{"compound": "barium dititanate", "space_group": "Pmmn", "expt.": "BaTi2O5 (monoclinic, C2): density = 5.2 g/cm³ (single crystal)", "method": "DFT (PBEsol)", "density [g/cm³]": 4.391, "mean distance to the nearest neighbour [Å]": 1.919, "lattice constant a [Å]": 3.795, "lattice constant b [Å]": 11.37, "lattice constant c [Å]": 5.490, "mean distance from the Ba site to its 8 nearest neighbours [Å]": 2.737}
{"compound": "bismuth ferrite", "space_group": "R-3c", "expt.": "BiFeO3 (R3c): density = 8.4 g/cm³", "method": "DFT (r2SCAN)", "density [g/cm³]": 8.630, "mean distance to the nearest neighbour [Å]": 2.078, "lattice constant a [Å]": 5.602, "lattice constant c [Å]": 13.29, "mean distance from Bi to its 9 nearest neighbours [Å]": 2.628}
{"compound": "Cs2O", "space_group": "P42/mnm", "expt.": "Cs2O (R-3m): density = 4.65 g/cm³", "method": "DFT (PBEsol)", "density [g/cm³]": 4.514, "mean distance to the nearest neighbour [Å]": 2.807, "lattice constant a [Å]": 6.957, "lattice constant c [Å]": 4.285, "mean distance from the Cs site to its 3 nearest neighbours [Å]": 2.906}
{"compound": "Cd₅MgSSe₅", "space_group": "R3", "method": "DFT (r2SCAN)", "density [g/cm³]": 5.042, "mean distance to the nearest neighbour [Å]": 2.576, "lattice constant a [Å]": 7.428, "lattice constant c [Å]": 20.95, "mean distance from the Mg site to its 4 nearest neighbours [Å]": 2.568}
{"compound": "K₂SnHfTe₂Se₂", "space_group": "P2/m", "method": "DFT (r2SCAN)", "density [g/cm³]": 5.176, "mean distance to the nearest neighbour [Å]": 2.980, "lattice constant a [Å]": 7.632, "lattice constant b [Å]": 4.179, "lattice constant c [Å]": 8.197, "β of the conventional cell [°]": 104.7}
{"compound": "Cs2ZrBr5Cl", "space_group": "Cm", "method": "DFT (r2SCAN)", "density [g/cm³]": 4.088, "mean distance to the nearest neighbour [Å]": 2.859, "lattice constant a [Å]": 13.21, "lattice constant b [Å]": 7.666, "lattice constant c [Å]": 6.356, "β of the conventional cell [°]": 90.00}
{"compound": "InAl₆P₇", "space_group": "Imm2", "method": "DFT (r2SCAN)", "density [g/cm³]": 2.760, "mean distance to the nearest neighbour [Å]": 2.380, "lattice constant a [Å]": 3.913, "lattice constant b [Å]": 27.42, "lattice constant c [Å]": 5.534, "mean distance from the Al site to its 4 nearest neighbours [Å]": 2.377}
{"compound": "Cs₄Rb₂OTe₂", "space_group": "C2/m", "method": "DFT (r2SCAN)", "density [g/cm³]": 4.365, "mean distance to the nearest neighbour [Å]": 3.043, "lattice constant a [Å]": 14.09, "lattice constant b [Å]": 8.114, "lattice constant c [Å]": 6.486, "β of the conventional cell [°]": 92.18}